DFT results

Compound & Space group & Method & ΔE$_{f}$ [eV/atom] \\
\hline
Ir4ZnGa3 & P4/mmm & PET-MAD-S 1.6 (machine-learned potential) & -0.44 \\